tetragonal GdCo2Si2 (gadolinium cobalt silicide) (I4/mmm), neutral missing Gd atom (VGd), 40-atom cell, from the pure elements; PBEsol; formation enthalpy: 4.72 eV
rhombohedral Cs5CuAs2 (cesium copper arsenide) (R-3m), Ba substituting for Cs (BaCs) (14-fold site), 1 in 20; DD-RSH-CAM; calculated E_LUMO − E_HOMO: 0.694 eV; net μ_spin per cell: 1 Bohr magnetons; maximum local spin moment: 0.061 Bohr magnetons
rhombohedral AuCoS2 (gold cobalt sulfide) (R-3m); r2SCAN; V/N: 16.8 A^3/atom
(1 1 0) B2 HfRu surface, 13.6 Å film; SevenNet-l3i5 (machine-learned potential); specific surface energy: 1.74 J/m2